Simulation summary

Q: What does rev-vdW-DF2 give for an InSb(110) slab (thickness t = 9.2 Å) (remark: doubtful: it includes the strain energy of another functional's geometry)?
A: The surface energy per unit area is 0.47 J m⁻².